DFT results

bare Mo(110), ordered monolayer of the thiol C11H25NS (R-SH → RS* + ½ H2, R = 11-aminoundecyl), 4.09 molecules per nm², 2 per cell / r²SCAN+rVV10 on rev-vdW-DF2 geometries (remark: not checked against measurements) / per-molecule reaction energy ΔE_r (from the uncoated surface and gaseous reactant, ΔE_r < 0 favorable) -3.66 eV / work function of the bare surface 4.77 eV
bcc W Σ3 (112)[11̄0] symmetric tilt grain boundary containing Mg solute, solute on the most highly compressed W site, 0.74 nm² of boundary per solute atom / r²SCAN (remark: this method missed its lab check) / energy change on moving the solute from a substitutional site in bulk W to the segregation site 0.15 eV
substitutional Ir at a top-layer Al site of the Al-terminated Al₃Ti(110) surface / rev-vdW-DF2 / vertical offset of Ir above the highest atoms of the clean substrate -0.22 Å / off-site relaxation distance of iridium 0.22 Å / d_min(Ir–Al) 2.46 Å / d_min(Ir–Ti) 2.68 Å / atoms-in-molecules (AIM) charge of iridium -2.60 e / maximum host-atom displacement Δr_max 0.13 Å
3C-SiC (F-43m), Al on Si's site next to C on Si's site, 3C polytype, charge 0, spin 1/2, about Cs symmetry, nucleus: Al with 4 C at 1.95 to 2.19 Å, part of the defect, 2.19 Å from the atom with the most spin / r²SCAN on HSE06 geometries (remark: the isotropic part lacks core polarization) / isotropic hyperfine parameter a for ²⁷Al -30.7 MHz / b(²⁷Al) = (A_∥ − A_iso)/2 10.3 MHz
intermediate in the gas-phase exchange of ligands between In(C₂H₅)₂F and Zn(C₂H₅)₂ to give In(C₂H₅)₃ and Zn(C₂H₅)F, total spin 0, having both the existing and the new bonds / PW6B95-D3(BJ)//ωB97X-D3(BJ) (remark: not checked against measurements) / H(298 K) − ΣH(free reactants, 298 K) -76.6 kJ/mol
a-In–Ga–Zn–O with cation ratio In:Ga:Zn = 2:1:3, Ga atom (bonded to 4 O; 2.98 Å from the defect) at interstitial H (charge +1; as a hydroxyl; nearest metals Zn at 2.4 Å, In at 2.5 Å, Zn at 2.7 Å, In at 2.7 Å and Ga at 3.0 Å) / r²SCAN (remark: not checked against measurements; a learned potential made the glass; includes a lasting rearrangement of the glass; without the cell's charged background, about 0.2 eV higher per unit of positive charge; with the core hole its sign may differ) / Ga 1s BE shift (initial state only) vs. mean Ga BE of the defect-free film 0.11 eV / Ga 1s binding energy shift in the initial-state approximation, relative to the same atom without the defect -0.01 eV
ordered Hf₀.₅Zr₀.₅O₂ (Pc), titanium–carbon defect pair (Ti_Hf–C_O), polar orthorhombic phase, Hf and Zr in alternate (001) planes, charge +1, spin 1/2, on the O site with 2 Hf and 1 Zr at a mean 2.11 Å, about C1 symmetry, nucleus: Zr with 6 O at 2.03 to 2.28 Å and 1 C at 2.59 Å, 2.59 Å from the atom with the most spin / r²SCAN on HSE06 geometries (remark: hardly checked against measurements for such a metal; this charge is never the stable one; the isotropic part lacks core polarization; in a test radical the isotropic part was over 25% off the all-electron value) / Zr-91 spin-dipolar hyperfine constant A_dip (A∥ = A_iso + 2A_dip) -9.29 MHz
Si-H scission by OH⁻ (aq., SiH(GeH₃)F-H cluster for SiGe), 3 extra explicit H2O, [etchant] = 1 M, associative pathway / B3LYP-D4/C-PCM (remark: this method missed its lab check; rough, as its top isn't a saddle) / Gibbs free energy rise ΔG (25 °C, between the two barrier-defining points of ωB97M-V) 47.6 kJ/mol
H loss from NH₃* to give NH₂* and H* on the Si-terminated (101̄2) facet of NbSi₂ already carrying 5.9 N adatoms per nm², supercell area of 1.53 nm² / rev-vdW-DF2 (remark: this method missed its lab check on clean surfaces' barriers; the surface itself rearranges; the layer rearranges into a lower form than its reference; an adsorbed state may be short-lived; the layer has a lower arrangement that the search missed; counts from the reactant's rearranged layer; the top may be too high, as its layer is in a higher form than the reactant's) / reaction barrier measured from the adsorbed reactant 1.12 eV
hydroxylated monoclinic HfO₂(1̄11) surface (2.3 terminal OH/nm², 2.3 bridging OH/nm²), C atom (in C2H6ClSi; bonded to 3 H and Si; one of 2 alike) of reacted SiMe2Cl2 (split into C2H6ClSi (on Hf and O) and Cl (on Hf)), adsorbed at a surface density of 0.76 × 10¹⁴ per cm² / r²SCAN ΔSCF on r²SCAN+rVV10 geometries (remark: its lab check passed, but had no case like this; other products may be lower) / C 1s binding energy (referenced to the vacuum level of the adsorbate-free surface, calibrated to one measured line) 289.17 eV
polar orthorhombic (Pca21) Hf0.5Zr0.5O2 with Si on 3.12% of the cation sites and Ce on 3.12% of the cation sites, stress-free, one quasi-random Hf15Zr15SiCeO64 cell / r²SCAN (remark: not checked against measurements) / VRH bulk modulus 207 GPa / arithmetic mean of the Voigt and Reuss shear moduli 105 GPa
the reaction CH3CNCH3* → CH3NCCH2* + H* on Al/Cu-terminated η2-CuAl(001) (axes b < c < a) / optB88-vdW//rev-vdW-DF2 (remark: the same calculation in rev-vdW-DF2 missed its lab check) / reaction barrier measured from the adsorbed reactant 1.08 eV
the aqueous cleavage of the Ge-Ge bond of GeH2(GeH3)-GeH3 (a cluster model of germanium) by HF2⁻, 1 further explicit water, etchant at 1 mol/L, direct path with no adduct / B3LYP-D4/C-PCM (remark: this method missed its lab check; a lower path may exist; with so few waters the barrier may be far off; ωB97M-V's barriers for Ge and SiGe are far above those from measured etch rates) / Gibbs free energy rise ΔG (25 °C, between the two barrier-defining points of ωB97M-V) 157.1 kJ/mol
near-interface Ga vacancy, SiO₂ on the polar faces of GaN, 5.9 Å into GaN from interface 1, Ga-polarity (0001) face of GaN touching SiO₂, 4 bonds to N / r²SCAN (remark: one site in one model; a metastable level in HSE06; a broken-symmetry spin state; the same calculation in HSE06 missed its lab check) / thermodynamic charge transition level ε(+1/0) referenced to the GaN valence band maximum 0.07 eV
Ba/Zr co-doped SrTiO₃ perovskite (1 Ba replacing Sr and 1 Zr replacing Ti per 8 f.u.), one quasi-random cell, stress-free, space group R3, pseudocubic axes a ≤ b ≤ c, single domain at 0 K and fixed strain / LDA (remark: the same calculation in r2SCAN+rVV10 missed its lab check; seems to include a switch that may be irreversible; the cell is polar, so this may be a frozen ferroelectric's response; omits the quantum motion that keeps real SrTiO3 non-polar) / effective k value along c over ±1 MV/cm 210 / induced polarization at 1 MV/cm in the stiffer direction along the c axis 6.62 μC/cm² / dielectric energy density at 1 MV/cm along the stiffer of the ±c directions 2.99 J/cm³ / induced polarization P_ind at E = 1 MV/cm (along c, softer polarity) 30.38 μC/cm² / U_stored (E = 1 MV/cm, E ∥ c, softer polarity) 9.77 J/cm³
interstitial H near the interface of amorphous Al2O3 on ZnO(11-20), depth 2.3 Å in ZnO from interface 1, O-bonded (1) at charge +1, Zn-bonded (2) at charge -1 / HISS (remark: one site in one model; one charge is only metastable; the same calculation in HSE06 missed its lab check) / thermodynamic charge transition level ε(+1/0) referenced to the ZnO valence band maximum 5.97 eV / thermodynamic charge transition level ε(+1/-1) referenced to the ZnO valence band maximum 3.99 eV